Crystal; Space group; System; Theory; ⟨d_NN⟩ [Å]; ⟨d⟩ from the Ta site to its 14 NNs [Å]
FeTaSb; P6_3mc, #186; on the lattice of ZrFeSb; PBEsol; 2.533; 3.082